Task: estimate the HSE06 hybrid DFT result for F on O's site next to interstitial H in monoclinic HfO2 [P21/c] (on the O site with 4 Hf neighbours at a mean 2.20 Å, net spin 1 μB at charge -1 and 0 μB at charge -2, in a metastable form at charge -1) (remark: it has rearranged away from the named sites; one charge is never the lowest (negative U)).
Answer: mass-weighted atomic displacement between the relaxed -1 and -2 charge states 2.86 amu^½ Å and maximum displacement of any atom between the q = -1 and q = -2 geometries 0.22 angstrom